DFT results

Hf2ZrInC (P4/mmm) by PET-OMat-S (machine-learned potential) -> stiffness matrix element C44 56.60 GPa, ν_H 0.287, polycrystalline longitudinal elastic wave velocity v_l 4.714 km s⁻¹, shear sound speed (polycrystalline) 2.578 km s⁻¹, elastic Debye temperature θ_D 322.5 K
Sn2Pb3S3Se2 (R-3m) by PET-MAD-S 1.6 (machine-learned potential) -> stiffness matrix element C44 39.70 GPa, ν_H 0.291, polycrystalline longitudinal elastic wave velocity v_l 3.555 km s⁻¹, shear sound speed (polycrystalline) 1.931 km s⁻¹, elastic Debye temperature θ_D 213.6 K
In6As5Sb (P3m1) by GGA-PBEsol -> stiffness matrix element C44 20.14 GPa, ν_H 0.304, Vickers hardness (empirical model) 3.582 GPa, polycrystalline longitudinal elastic wave velocity v_l 3.875 km s⁻¹, shear sound speed (polycrystalline) 2.057 km s⁻¹, elastic Debye temperature θ_D 222.1 K
Hg5ZnSe2Te4 (P3m1) by PET-OMAD-S (machine-learned potential) -> stiffness matrix element C44 11.24 GPa, ν_H 0.365, polycrystalline longitudinal elastic wave velocity v_l 2.854 km s⁻¹, shear sound speed (polycrystalline) 1.314 km s⁻¹, elastic Debye temperature θ_D 139.5 K
Cd4SSe2Te (I-4) by Stillinger-Weber (force field) -> stiffness matrix element C44 34.08 GPa, maximum zone-centre vibrational frequency of the computational cell 342.8 cm^-1, ν_H 0.262, polycrystalline longitudinal elastic wave velocity v_l 4.043 km s⁻¹, shear sound speed (polycrystalline) 2.296 km s⁻¹, elastic Debye temperature θ_D 249.0 K
Li2InGaO4 (I-4) by MACE-MPA-0 (machine-learned potential) -> stiffness matrix element C44 64.61 GPa, ν_H 0.295, polycrystalline longitudinal elastic wave velocity v_l 5.539 km s⁻¹, shear sound speed (polycrystalline) 2.988 km s⁻¹, elastic Debye temperature θ_D 429.4 K
Sc3Ru2Si (P4/mmm) by PET-OMat-S (machine-learned potential) -> stiffness matrix element C44 59.10 GPa, ν_H 0.296, polycrystalline longitudinal elastic wave velocity v_l 5.828 km s⁻¹, shear sound speed (polycrystalline) 3.138 km s⁻¹, elastic Debye temperature θ_D 406.6 K
Ba2Ca2O2SeTe (P3m1) by SevenNet-0 (machine-learned potential) -> stiffness matrix element C44 16.72 GPa, ν_H 0.347, polycrystalline longitudinal elastic wave velocity v_l 3.848 km s⁻¹, shear sound speed (polycrystalline) 1.864 km s⁻¹, elastic Debye temperature θ_D 201.1 K
ZrAuAg2 (I4/mmm) by PET-OMat-S (machine-learned potential) -> stiffness matrix element C44 64.10 GPa, ν_H 0.375, polycrystalline longitudinal elastic wave velocity v_l 3.770 km s⁻¹, shear sound speed (polycrystalline) 1.686 km s⁻¹, elastic Debye temperature θ_D 213.7 K
BaRh2AsP (I4mm) by PET-OMAD-S (machine-learned potential) -> stiffness matrix element C44 35.04 GPa, ν_H 0.282, polycrystalline longitudinal elastic wave velocity v_l 4.314 km s⁻¹, shear sound speed (polycrystalline) 2.376 km s⁻¹, elastic Debye temperature θ_D 290.7 K
In2BC2 (I4/mmm) by PET-OMat-S (machine-learned potential) -> stiffness matrix element C44 34.75 GPa, ν_H 0.269, polycrystalline longitudinal elastic wave velocity v_l 4.946 km s⁻¹, shear sound speed (polycrystalline) 2.779 km s⁻¹, elastic Debye temperature θ_D 383.0 K
LiYAuAl (F-43m) by LDA -> stiffness matrix element C44 59.31 GPa, ν_H 0.284, polycrystalline longitudinal elastic wave velocity v_l 4.603 km s⁻¹, shear sound speed (polycrystalline) 2.526 km s⁻¹, elastic Debye temperature θ_D 322.5 K
Ta2W3Ru2 (R-3m) by PET-MAD-S 1.6 (machine-learned potential) -> stiffness matrix element C44 101.1 GPa, ν_H 0.295, polycrystalline longitudinal elastic wave velocity v_l 4.701 km s⁻¹, shear sound speed (polycrystalline) 2.537 km s⁻¹, elastic Debye temperature θ_D 335.8 K
SrPdCl4 (I4/mcm) by PET-OMat-S+D3(BJ) (machine-learned potential) -> stiffness matrix element C44 12.57 GPa, maximum zone-centre vibrational frequency of the computational cell 307.5 cm^-1, ν_H 0.343, polycrystalline longitudinal elastic wave velocity v_l 3.911 km s⁻¹, shear sound speed (polycrystalline) 1.910 km s⁻¹, elastic Debye temperature θ_D 218.0 K
BAl3P3Sb (P3m1) by MACE-MPA-0 (machine-learned potential) -> stiffness matrix element C44 24.96 GPa, ν_H 0.366, Vickers hardness (empirical model) 3.515 GPa, polycrystalline longitudinal elastic wave velocity v_l 5.935 km s⁻¹, shear sound speed (polycrystalline) 2.726 km s⁻¹, elastic Debye temperature θ_D 335.2 K
Nb2Fe (P-3m1) by MACE-MPA-0 (machine-learned potential) -> stiffness matrix element C44 55.74 GPa, ν_H 0.379, polycrystalline longitudinal elastic wave velocity v_l 5.605 km s⁻¹, shear sound speed (polycrystalline) 2.477 km s⁻¹, elastic Debye temperature θ_D 331.6 K